First-principles data

Task: estimate the r2SCAN result for Ba4SrPbCa2Se6S2 (space group P1) (remark: doubtful).
Answer: reciprocal of the direction-averaged inverse hole effective mass 0.750 m0

Q: What does rev-vdW-DF2 give for a sheet of PtSSe (space group Pm) (1 layer) (remark: doubtful: it includes the strain energy of another functional's geometry)?
A: The E_form is -0.3 eV atom⁻¹.

Task: estimate the TM result for Ge7SbSSe6Te (space group P1) (close pair) (remark: doubtful: it includes the strain energy of another functional's geometry).
Answer: E_int of the pair (< 0 for attraction) -0.102 eV

Q: What does rev-vdW-DF2 give for a sheet of TiHf2S6 (space group P-31m) (1 layer)?
A: The calculated E_gap is 0.7 eV.